DFT results

| crystal | space group | system | functional | remark | result |
|---|---|---|---|---|---|
| wurtzite GaN | P63mc | In on Ga's site next to interstitial Ga, charge +1 | r2SCAN | such values missed their lab check, which had only other elements | Ga 2p binding energy shift relative to defect-free bulk in the initial-state approximation (single atom 1.9 Å from the defect centre) 0.90 eV; Ga 2p E_B(defective) − E_B(pristine), initial state only, single atom, 3rd highest value of 3 kinds of site at 2.1 Å from the defect centre 0.69 eV; initial-state Ga 2p core-level binding energy shift relative to the pristine crystal for an atom 2.1 Å from the defect center (2nd highest value among 3 inequivalent site types at that distance) 0.81 eV; initial-state ΔE_B(Ga 2p), defective minus perfect crystal, for a single atom 2.1 Å from the defect centre (highest signed value of 3 site types there) 0.98 eV; Ga 2p binding energy shift from the defect-free crystal in the initial-state approximation, for one atom 3.8 Å from the defect centre (lower value of 2 site types at this distance) 0.57 eV; initial-state ΔE_B(Ga 2p) w.r.t. perfect crystal (one atom at r = 3.8 Å from defect center, higher-valued of 2 site types at this r) 0.66 eV |
| gallium(III) arsenide (GaAs) | - | defect pair of a copper substitutional on gallium and arsenic on the gallium site, net charge 0 e | r2SCAN | such values missed their lab check, which had only other elements; one k-point can split like atoms by about 0.3 eV | Ga 2p binding-energy shift from the defect-free crystal in the initial-state approximation (average of 2 atoms 3.4 Å from the defect center) 0.00 eV; Ga 2p binding-energy shift from the defect-free crystal in the initial-state approximation (average of 2 atoms 3.5 Å from the defect center) -0.03 eV; Ga 2p binding-energy shift from the defect-free crystal in the initial-state approximation (average of 2 atoms 5.3 Å from the defect center) -0.24 eV; Ga 2p binding energy shift relative to defect-free bulk in the initial-state approximation (single atom 5.9 Å from the defect centre) -0.17 eV |